DFT results

## trigonal CdGe₂SnTe₅ [P3m1, trigonal], using the ZnGe₂SnTe₅ cell parameters
PBE results
calculated bandgap: 0.00 eV

## trigonal BNS₂Sn₄ [P3̄m1, trigonal]
PET-OMat-S (machine-learned potential) results
elastic constant C44: 6.91 GPa

## InNb₂S₄Se₄Y, freestanding sheet
r2SCAN results
remark: doubtful: the gap is so narrow that the bands may be crossed or inverted
calculated smallest direct gap: 0.123 eV

## orthorhombic ordered Hg₀.₂₅Zn₀.₇₅Se₀.₅Te₀.₅ [Pmm2, orthorhombic], +1% (001) biaxial strain
PET-OMat-S (machine-learned potential) results
energy relative to the unstrained structure: 0.968 meV/atom
mean in-plane normal stress in the tension-positive convention: 0.547 GPa